DFT results

[HSE06] wurtzite gallium mononitride, iron–vacancy complex (Fe_Ga–V_Ga), charge -2, spin 3, about C1 symmetry, nucleus: Ga with 4 N at 1.92 to 1.96 Å, 4.5 Å from the atom with the most spin: quadrupole coupling eQVzz/h of ⁶⁹Ga = 13.7 MHz, field-gradient asymmetry η = 0.20, net spin on the atom (in its Voronoi cell) = -0.004 electrons, net s spin on the atom (in its PAW sphere) = -0.006 electrons, net p spin on the atom (in its PAW sphere) = -0.011 electrons, net d spin on the atom (in its PAW sphere) = 0.009 electrons
[r2SCAN-D4//ωB97X-D3(BJ)] the gas-phase dissociative ionization e⁻ + CuF(NH2) → CuF⁺ + NH2 + 2 e⁻ (remark: not checked against measurements): thermochemical threshold energy at 0 K = 13.37 eV
[B2GP-PLYP-D3(BJ)//ωB97X-D3(BJ)] gas-phase electron-impact dissociative ionization e + TaO2F → TaOF⁺ + O + 2e (remark: not checked against measurements): thermochemical threshold energy at 0 K = 14.98 eV
[PBEsol] a 5-atom Au cluster on Cu(100), unreacted with the surface (remark: the same calculation in r2SCAN+rVV10 missed its lab check; a larger cell may hold a lower, longer shape): energy of the heaped or upright form less the flat-lying form = 0.99 eV
[PBEsol] t-ZrO2:Nd (P42/nmc) with 18.8% Nd on the cation sublattice and 4.69% charge-compensating V_O on the O sublattice, 0 GPa, Zr26Nd6O61 quasirandom supercell, single configuration (remark: the same calculation in r2SCAN+rVV10 missed its lab check; the tetragonal cell is distorted, and is tetragonal only on average; nearer to cubic than to tetragonal): mean static permittivity (at fixed strain) = 34.4, lowest principal static permittivity (at fixed strain) = 30.5, middle principal static permittivity (at fixed strain) = 34.3, highest principal static permittivity (at fixed strain) = 38.3
[HSE06] Ta_W defect in freestanding single-layer 2H-WSe2 at +2% biaxial strain (remark: not checked against measurements): formation energy when neutral (from bcc Ta and bcc W) = -0.87 eV
[LDA on r2SCAN+rVV10 geometries] a free-standing (101) film of 5 cation layers cut from tetragonal (P42/nmc) Hf0.5Zr0.5O2, indexed on a 3.6 × 3.6 × 5.2 Å cell, Hf and Zr in alternate planes, with 3 HCl taken up on each face per 45 Å² cell (remark: not checked against measurements; it may have no barrier to the lower form; sensitive to the arrangement of H; only metastable): magnitude of the difference between its faces' vacuum levels = 0.34 eV
[r²SCAN] monolayer GeS in the SnS structure, biaxially strained by +1%, initialized in a polar state and then relaxed (remark: not checked against measurements): theoretical band gap = 2.1 eV